First-principles data

DFT-r2SCAN predicts that PdAgZnGa [No. 216] has an enthalpy of formation of -0.28 eV atom⁻¹.
r2SCAN+rVV10 predicts that C₈H₁₂Cl₄N₄Sn [No. 14] has an enthalpy of formation of -0.22 eV atom⁻¹.
r2SCAN+rVV10 predicts that C6HCl4NO2 [P-1] has an enthalpy of formation of -0.10 eV atom⁻¹.
DFT-r2SCAN gives Hf₃Co₈In [No. 156] an enthalpy of formation of -0.22 eV atom⁻¹.
DFT-r2SCAN predicts that Cs2Ga2O(BO3)2 [P21/c] has an enthalpy of formation of -2.33 eV atom⁻¹.
DFT-r2SCAN gives Y2Ru3Si [R-3m] an enthalpy of formation of -0.54 eV atom⁻¹.
DFT-r2SCAN gives CoSnSb [No. 216] an enthalpy of formation of 0.09 eV atom⁻¹.
DFT-r2SCAN gives CuZrVS₄ [No. 74] an enthalpy of formation of -1.29 eV atom⁻¹.